DFT results

When Al₂GaNi₄Y(112̄0) (R3̄m) (10.0 Å thick) is calculated with r2SCAN meta-GGA, the work function Φ is 4.39 eV.
We ran MS1 on a slab model of the (0001) surface of MnCr₂ (~12 Å slab cut parallel to {111} of the cubic parent structure, with W occupying the outermost Cr sites) (remark: doubtful) and found that its work function Φ is 3.79 eV.
We ran DFT-LDA on a slab model of the (100) surface of Co₂CaSi₂ (thickness of about 10 Å, with substitution of the outermost Co by Ni) and found that its work function Φ is 3.91 eV.
When Ir₂Cr(001) (Cmcm) (10.6 Å thick) is calculated with r2SCAN+rVV10, the work function Φ is 5.31 eV.
When a slab model of the (001) surface of Cu₃Au₂ (film thickness ~15 Å) is calculated with HSEsol+SOC, the work function Φ is 4.94 eV.
When ZrHfCN(100) (I4̄m2) (11.5 Å thick) is calculated with HSE06 hybrid DFT (remark: doubtful), the work function Φ is 2.65 eV.
When a (110) film of Mg2YAg (about 7 Å thick, with Hg for the outermost Mg) is calculated with optPBE-vdW, the work function Φ is 3.79 eV.
When a V_In⁰ center (6-fold site) in a sheet of In₃Se₄ (28 atoms per supercell) is calculated with r2SCAN+SOC (remark: doubtful), the work function Φ is 5.72 eV.
We ran WC on Co₂YLa(010) (Amm2) (4.0 Å thick) (remark: doubtful) and found that its work function Φ is 2.01 eV.
When Al₄PtCo₂Ru(112̄0) (R3̄m) (8.3 Å thick) is calculated with DFT (PBEsol), the work function Φ is 4.95 eV.
We ran rev-vdW-DF2 on Ga₄ZrSc(010) (Imm2) (9.8 Å thick) and found that its work function Φ is 4.50 eV.
When InHf₂B₂(110) (Cmmm) (6.1 Å thick) is calculated with MS0, the work function Φ is 3.58 eV.
When Al₃Pt₂Ru₂Ti(110) (P4mm) (10.9 Å thick) is calculated with r2SCAN+SOC, the work function Φ is 4.70 eV.
We ran HSE06 hybrid DFT on the (110) surface of Mg4RhNi (P4/mmm) (11.0 Å film) and found that its work function Φ is 3.96 eV.
When TiHoGe(100) (P4/nmm) (4.0 Å thick) is calculated with DFT (PBEsol), the work function Φ is 3.17 eV.
We ran DFT (PBEsol) on the (11-20) surface of CoNi3Cu3 (R3m) (6.2 Å film) and found that its work function Φ is 4.59 eV.
When Al₂BP₂As(112̄0) (P3m1) (5.5 Å thick) is calculated with DFT (PBEsol), the work function Φ is 5.07 eV.
When NiCo(112̄0) (P6̄m2) (3.7 Å thick) is calculated with PBEsol+SOC, the work function Φ is 4.65 eV.
When Ga₄V₂Sc(101) (I4/mmm) (4.0 Å thick) is calculated with r2SCAN+D3(BJ)-ATM, the work function Φ is 4.69 eV.
When Bi₂Ca₂Sr₂S(100) (I4/mmm) (12.9 Å thick) is calculated with DFT-LDA, the work function Φ is 3.42 eV.
We ran r2SCAN+SOC on the (100) surface of HfTi3P2 (I4mm) (7.2 Å film) and found that its work function Φ is 3.77 eV.
When the (11-20) surface of WMoGe2 (P-6m2) (6.3 Å film) is calculated with r2SCAN+SOC, the work function Φ is 4.45 eV.
We ran HISS on a (110) film of TiV2Mo (about 9 Å thick, with Zr for the outermost Ti) and found that its work function Φ is 4.33 eV.
We ran HISS on InAuSc(112̄0) (P6̄m2) (7.0 Å thick) and found that its work function Φ is 4.18 eV.